Calculated properties

According to PET-MAD-S 1.6 (machine-learned potential), the tantalum titanium vanadium silicide Ta₂TiVSi₈ [Cm] has a K_0 of 149 GPa. According to DFT (PBEsol), a (111)-oriented surface of L12 ZrIr₃ (4.6 Å slab) has an E_vac − E_F of 4.68 eV. At the DFT (PBEsol) level, YScSi₂O₇ [C2] shows a V/N of 12.1 Å³/atom. At the r²SCAN+rVV10 level, a (110)-oriented surface of intermetallic Ti₄AgCu [P4/mmm] (8.2 Å slab) shows a density of states within about 0.2 eV of the Fermi energy of 1.341 states/eV per atom. According to PBE+D3, La4Al3GaO12 [R-3] (remark: doubtful: it includes the strain energy of another functional's geometry) has an E_form of -3.16 eV/atom. According to DFT (PBEsol), the zinc hafnium tin oxide Zn₄HfSnO₈ [F4̄3m] has a VRH shear modulus G of 48.20 GPa, a Hill Young's modulus E_H of 132.1 GPa, a largest normal-mode wavenumber at the simulation cell's Brillouin-zone center of 752.2 cm^-1, an energy relative to the composition-weighted average of Zn₂SnO₄ and Zn₂HfO₄ in their Fd3̄m forms of -1.584 meV atom⁻¹, a Poisson's ratio from the Hill-averaged bulk and shear moduli of 0.370 and a longitudinal wave speed c_L in a polycrystal of 5.763 km/s. According to DFT (PBE), a (112̄0)-oriented surface of chromium manganese telluride CrMnTe₂ [R3m] (6.6 Å slab) has a density of states within about 0.2 eV of the Fermi energy of 0.474 states/eV per atom, a spin polarization near the Fermi level of 98.06 % and a largest atomic spin magnetic moment of 4.016 Bohr magnetons. According to DFT (PBEsol), a (010)-oriented surface of Ta₃CN₂ [Ama2] (9.0 Å slab) has a density of states within about 0.2 eV of the Fermi energy of 0.476 states/eV per atom. At the PBE+D3 level, the cesium potassium lead oxide CsKPbO₃ [P2₁/m] (remark: doubtful) shows a directional harmonic mean hole mass ⟨1/m_h*⟩⁻¹ of 2.069 m_0. At the PBE+D3(BJ) level, Ga2BAs3 [P3m1] (remark: doubtful: it includes the strain energy of another functional's geometry) shows an E_form of -0.03 eV/atom. According to r2SCAN meta-GGA, a (010) film of Ag2InSn (about 10 Å thick (on the ordered crystal's own axes), with Sb for the outermost In) has a theoretical band gap of 0.00 eV. At the DFT (PBEsol) level, the (11-20) surface of GaAl2P3 [P3m1] (7.7 Å film) (remark: doubtful: it includes the strain energy of another functional's geometry) shows an E_surf of 0.98 J/m^2. According to WC, the (010) surface of Sr3As4 [Fdd2] (13.3 Å film) has a valence band maximum below the vacuum level of 3.37 eV. According to PBEsol0, ordered CdTe₀.₅Se₀.₅ [P4̄m2] has a theoretical band gap of 1.82 eV. According to DFT (PBE), the (100) surface of In2Ga3P5 [Imm2] (4.0 Å film) has a valence band maximum below the vacuum level of 5.55 eV. At the DFT (PBE) level, ordered CdTe₀.₇₅S₀.₂₅ [P4̄3m] shows a polycrystalline transverse sound velocity of 1.591 km/s and a Debye characteristic temperature from elastic data of 165.1 K. According to PBE+D3(BJ), a sheet of HfZrSe₃Te [Pm] (1-layer slab) has an energy of cleavage of 0.44 J/m^2. According to MACE-MPA-0+D3(BJ) (machine-learned potential), a neutral vacant In site in ordered Sc₀.₇₅In₀.₂₅N [Pmmm] (32-atom supercell, elemental reference states) has a formation energy of 3.64 eV. At the PBE+D3(BJ) level, a neutral Bi vacancy in Ga2AsBi [C222] (under -1.5% of biaxial strain in the (110) plane (on the ordered crystal's own axes), 32-atom cell, from the pure elements) (remark: doubtful: it includes the strain energy of another functional's geometry) shows a formation energy of 1.52 eV. At the DFT (PBEsol) level, a sheet of Tl2ClI [Amm2] (2 layers) (remark: doubtful) shows an electron affinity of 3.27 eV. According to DFT-LDA, intermetallic Nb₆AlAu [Pm3̄] (remark: doubtful: the cell and its end members may not have kept one structure) has an energy relative to the composition-weighted average of Nb₃Au and Nb₃Al in their Pm3̄n forms of -4.203 meV atom⁻¹. According to SevenNet-l3i5 (machine-learned potential), a (100)-oriented surface of indium gallium aluminum phosphide In₃Ga₂AlP₆ [C2] (12.0 Å slab) has an E_surf of 0.62 J/m^2. At the r²SCAN+SOC level, the vanadium tantalum carbide VTaC₂ [P4/mmm] shows a density of states within about 0.2 eV of the Fermi energy of 0.484 states/eV per atom and an average electron speed at the Fermi level of 5.368 10⁵ m/s. According to MACE-MPA-0+D3(BJ) (machine-learned potential), the (001) surface of CdSnO3 [C2/m] (7.2 Å film) has an E_surf of 1.17 J/m^2.